Simulation summary

zincite (zinc oxide), missing O atom neighboring a N atom occupying an O lattice site, charge +2, spin 1/2, about Cs symmetry, nucleus: Zn with 3 O at 1.95 to 1.97 Å and 1 N at 2.06 Å, 2.06 Å from the atom with the most spin, mean of 2 alike; DD-PBE0 on HSE06 geometries; CQ(⁶⁷Zn): 17.4 MHz; net spin within the atom's Voronoi cell: 0.050 electrons